First-principles data

According to MS0, tetragonal YAg3Pd8Bi4 [I4/mmm] (remark: doubtful: it includes the strain energy of another functional's geometry) has an energy of mixing from YPd2Bi and AgPd2Bi in the P4/mmm structure of -4.185 meV/atom.